DFT results

| crystal | system | theory | remark | result |
|---|---|---|---|---|
| W(110), with half a layer of O in threefold hollows (2×1) | tetrakis(dimethylamido)hafnium adsorbed on a full inhibitor layer of aniline (bound by aniline → C6H6N* + ½ H2; 3.5 per nm²), 1.70 nm² cell | transition-state theory on r²SCAN+rVV10 | not checked against measurements; with estimated vibrations | log10 of the rate constant of molecular desorption in s⁻¹ (150 °C) 12.5 |
| methylated a-SiO2 representing SiOCH, with surface densities of 2.8 nm⁻² for Si-CH3 and 1.4 nm⁻² for OH | tricarbonyl(trimethylenemethane)ruthenium adsorbed on a full inhibitor layer of 1,3-diisopropylimidazol-2-ylidene (bound by IiPr + H* → C9H17N2*; 0.7 per nm²), A = 1.45 nm² per cell | transition-state theory on rev-vdW-DF2//r²SCAN+rVV10 | not checked against measurements; one patch of a glass that a learned potential made; the slab may have a lower form; with estimated vibrations | log10 of the rate constant of molecular desorption in s⁻¹ (150 °C) 12.8 |
| bare Ru(0001) | (cyclopentadienyl)tris(dimethylamido)hafnium adsorbed on a full inhibitor layer of 1-octanethiol (bound by OctSH → C8H17S* + ½ H2; 5.7 per nm²), less one molecule per cell,, 1.57 nm² cell | transition-state theory on optB88-vdW//r²SCAN+rVV10 | not checked against measurements; the reference layer relaxed to a lower form; with estimated vibrations | log10 of the rate constant of molecular desorption in s⁻¹ (150 °C) 10.8; log10 of the rate constant of molecular desorption in s⁻¹ (250 °C) 12.4 |
| TiN(100) (clean surface) | tricarbonyl(trimethylenemethane)ruthenium adsorbed on a full inhibitor layer of benzaldehyde (bound by benzaldehyde → benzaldehyde*; 2.2 per nm²), A = 1.78 nm² per cell | transition-state theory on optB88-vdW//r²SCAN+rVV10 | not checked against measurements; with estimated vibrations | log10 of the rate constant of molecular desorption in s⁻¹ (150 °C) 12.5 |